DFT results

WSnCdO6 (P4_2nm), (100) surface plane, 7.3 Å thick
functional: GAM
theoretical lowest direct band-gap energy E_dir: 2.416 eV

ZnSe (zinc monoselenide) (R3m), (11-20) surface plane, 4.0 Å thick
functional: HISS
theoretical lowest direct band-gap energy E_dir: 3.944 eV
lab value: bulk ZnSe (sphalerite, F-43m): band gap = 2.58 eV (at Γ)

Ga5N2P3 (Imm2), (100) surface plane, 3.6 Å thick
functional: DFT-HSE06
theoretical lowest direct band-gap energy E_dir: 3.361 eV

YAgSnTe3 (P21/m), (100) surface, 8.5 Å film
functional: DFT-r2SCAN
theoretical lowest direct band-gap energy E_dir: 0.647 eV

CoPSe (cobalt phosphoselenide) (P2_13), (001) surface plane, 11.0 Å thick
functional: DFT-HSE06
theoretical lowest direct band-gap energy E_dir: 1.065 eV

Cs2CeCl6 (dicesium cerium hexachloride) (P-3m1), (0001) surface plane, 6.0 Å thick
functional: DFT-HSE06
theoretical lowest direct band-gap energy E_dir: 3.547 eV

AuSbTe (C2/c)
functional: r²SCAN+rVV10+SOC
theoretical lowest direct band-gap energy E_dir: 0.613 eV

Sn2GeSe3 (P3m1), (11-20) surface plane, 4.1 Å thick
functional: DFT-HSE06
theoretical lowest direct band-gap energy E_dir: 1.902 eV